Computed values

crystal; symmetry; case; theory; remark; surface energy γ [J/m2]
FeCoSi4; R-3m; (11-20) surface, 5.6 Å film; GGA-PBEsol; doubtful; 1.9
SnS2; Fd-3m; (001) facet, 7.8 Å film; GGA-PBEsol; -; 0.4
CoNiSi2; Pmc21; (010) facet, 5.8 Å film; DFT-LDA; doubtful: it includes the strain energy of another functional's geometry; 3.4
VCoSi; F-43m; (110) surface, 9.5 Å film; r²SCAN; -; 3.0
ordered HgS0.5Se0.5; P3m1; (11-20) facet, 8.5 Å film; RPBE; doubtful: it includes the strain energy of another functional's geometry; 0.1
ordered RuP0.5As0.5; Pmn21; (100) facet, 4.8 Å film; GGA-PBEsol; -; 1.7
TiMoRe2; Fm-3m; (110) facet, 11.0 Å film; PET-OMat-S (machine-learned potential); -; 2.9
hexagonal close-packed Lu; -; (0001) facet, 5.5 Å film; r²SCAN; doubtful: it includes the strain energy of another functional's geometry; 1.2